Calculated properties

wolframite-type GaTaO4 (P2/c), Se substituting for Ga, 1 in 4 | r2SCAN+rVV10 (remark: doubtful: differences from other cells or methods may come from unequal k-meshes, smearings or other settings) | highest spin magnetic moment among all atomic sites: 0.260 μB
tetragonal CeIrIn5 intermetallic (P4/mmm, No. 123), manganese substitutional on iridium, 1 in 4 | vdW-DF-cx | highest spin magnetic moment among all atomic sites: 2.677 μB
trigonal barium osmium iron oxide (BaOsFeO6) (P312, No. 149), (11-20) surface plane, 10.2 Å film | vdW-DF-C09 (remark: doubtful) | highest spin magnetic moment among all atomic sites: 3.248 μB
orthorhombic copper germanate, chromium substitutional on germanium, 1 in 6 | rVV10 (remark: not the ground state) | highest spin magnetic moment among all atomic sites: 1.171 μB
monoclinic cesium iridium oxide (Cs4IrO4) (C2/m, No. 12) | DFT (LDA) | highest spin magnetic moment among all atomic sites: 1.519 μB
orthorhombic silver cobalt nickel fluoride (AgCo2NiF8) (Cmmm, No. 65), (010) surface plane, 10.2 Å film | r2SCAN+rVV10 (remark: not the ground state) | highest spin magnetic moment among all atomic sites: 2.934 μB
rhombohedral scandium vanadium oxide (ScVO3) (R-3, No. 148) | HISS | highest spin magnetic moment among all atomic sites: 1.676 μB
trigonal Nd2CN2O2 (P-3m1, No. 164) | HSE12 | highest spin magnetic moment among all atomic sites: 2.829 μB